Calculated properties

FeBe4Al intermetallic in F-43m, cubic was studied in r²SCAN, where its calculated density equals 3.63 g/cm^3, its energy relative to competing phases equals -48 meV per atom, its E_coh per atom equals 4.10 eV atom⁻¹ and its DOS(EF) equals 0.26 per eV per atom.